Simulation summary

BaAu4Ga4 in P42/nmc was studied in DFT (r2SCAN), where its real part of the dielectric function at 633 nm equals -10 and its imaginary part of the dielectric function at 633 nm equals 20.